{"compound": "clean, 2×1-reconstructed (001) face of silicon", "system": "band of the symmetric Si-C stretch of CH bonded to three Si (mixed with the Si-P stretch of PH2 bonded to Si; one mode per cell) at the reacting site after the step PH3(g) → PH2* + H* (at the two atoms of one dimer (bare Si and bare C)), computational cell 2.4 nm² in area", "method": "r²SCAN+rVV10", "remark": "not checked against measurements; the product may have lower forms; less sure, as it couples to atoms that were held", "infrared intensity (per cell, field normal to the surface) [km/mol]": 5.6}
{"compound": "initially adsorbate-free W(110) slab with H added at an areal density of 10.6 nm⁻²", "system": "recoil ejection of H from the surface, outward normal impulse on an outermost hydrogen atom bound to the surface via 3 tungsten neighbors, 0.85 nm² simulation cell at 0 K", "method": "r²SCAN molecular dynamics", "remark": "not checked against measurements", "outward kinetic energy left to the H once it has escaped (estimated after a recoil of 3.454 eV) [eV]": 0.09, "outward kinetic energy left to the H once it has escaped (estimated after a recoil of 4.839 eV) [eV]": 1.53}
{"compound": "polar Pca2₁ phase of HfO2 with 6.25 cat.% Mg and 6.25 cat.% Mo", "system": "0 GPa, one Hf28Mg2Mo2O64 quasirandom supercell, spatially uniform +P to −P switching, cross-plane oxygen motion through Pbcm", "method": "r²SCAN+rVV10", "remark": "not checked against measurements", "switching barrier [meV per formula unit]": 143.6, "energy of the reversed state relative to the start, with the dopants left in place [meV per formula unit]": 3.4, "spontaneous polarization (half the charge switched along c) [μC/cm²]": 69.0}
{"compound": "N on O's site near the interface of amorphous Al2O3 on amorphous InGaZn4O7", "system": "6.4 Å into the amorphous InGaZn4O7 from interface 1, at a site bonded to 1 Ga + 1 In + 2 Zn, Fermi level at the VBM of amorphous InGaZn4O7, against N2 molecules and O2 molecules", "method": "DFT-HSE06", "remark": "one site in one model; a nearby site is lower; a lower state of another sort isn't counted; includes a wider rearrangement of the stack; not converged with the cell's size; not checked against measurements", "formation energy (charge +5) [eV]": -2.88}